Zr5RuSb3 (space group P63/mcm), Pb on the Sb site, site fraction 1/12 | BEEF-vdW | density of states within about 0.4 eV of the Fermi level: 0.720 states/eV per atom
SrSnS2F (space group P4/nmm) | DFT-HSE06 | density of states within about 0.4 eV of the Fermi level: 0.137 states/eV per atom